compound; space group; case; theory; remark; result
H_i near the a-Al2O3/a-In3GaZn2O8 interface; -; distance to interface 1 = 2.8 Å, in a-In3GaZn2O8, CN(O) = 1 at q = +1, CN(In) = 1 and CN(Zn) = 1 at q = -1; DFT-HSE06; "one site in one model; this method missed its lab check"; isotropic H-1 hyperfine coupling of the atom with the most spin (charge state 0) 1098.6 MHz
θ-CuAl2/F/θ-CuAl2 stack ((110) leads, Al-terminated bottom lead, Al2-terminated top lead, 3.3 F atoms/nm²); -; lower layer first, close-packed rows parallel; r2SCAN + Landauer transport; "this method missed its lab check on sharp joins of pure metals; an idealized interface"; "specific resistance 0.334 fΩ m²; mean electron reflection probability 23.0 %; Landauer conductance per area 0.6893 ×10¹⁵ S/m²"
initially bare NiAl(110), after adsorbing 26.0 H per nm²; -; 0.92 nm² cell; r2SCAN+rVV10; "a rebuilt layer, which a real surface needn't reach; from a provisional projection"; "mean ICOHP of the intact back bonds to Ni before the modification (surface Al bonded to 2 H of the added atoms) -1.40 eV; mean ICOHP of the intact back bonds to Ni after the modification (surface Al bonded to 2 H of the added atoms) -1.29 eV"
acetic acid adsorbed on amorphous Al2O3 with 7.2 F per nm²; -; coverage 0.90 per nm², intact; RPBE-D3//r2SCAN+rVV10; "not checked against measurements; one small patch, and a learned potential made the glass; the surface is metastable, as it has a lower form"; adsorption energy (negative if bound) -1.53 eV
reduced-density amorphous InGaZnO4 (ρ = 5.53 g cm⁻³); -; "O atom (neighbours Ga at 1.81 Å (which has 4 O), Zn at 2.11 Å (4 O), In at 2.24 Å (4 O), In at 2.49 Å (5 O); 2.14 Å from the defect) at an O vacancy (charge +2; the missing O was bonded to 2 In and 1 Ga; nearest metals In at 2.2 Å, Ga at 2.3 Å, In at 2.4 Å, In at 3.3 Å and Ga at 3.6 Å)"; HSE06 on r2SCAN geometries; "such values missed their lab check; a learned potential made the glass"; "quadrupole coupling C_Q of ¹⁷O 3.73 MHz; field-gradient asymmetry η 0.51"
the gas-phase dissociative ionization e⁻ + TaHCl → TaH + Cl⁺ + 2 e⁻; -; -; PBE0-D3(BJ)//ωB97X-D3(BJ); "not checked against measurements; includes a large, rough spin-orbit shift; a ground state's spin is unsure"; thermochemical threshold energy at 0 K 18.00 eV
the gas-phase abstraction GeH4 + Cl → GeH3 + HCl; -; -; PW6B95-D3(BJ)//ωB97X-D3(BJ); -; reaction enthalpy at 298 K -73.9 kJ/mol
wurtzite aluminum nitride; P6_3mc; O-for-N substitution complexed with a missing N atom (ON–VN), lowest formation energy configuration for each q; DD-r2SCAN; "its two charges lie on unlike sites or axes; not checked against measurements"; "transition level above valence band (0/-1) 5.19 eV; pressure coefficient of the transition level's height above the valence band (0/-1) 13 meV/GPa; pressure coefficient of the transition level's depth below the conduction band (0/-1) 31 meV/GPa"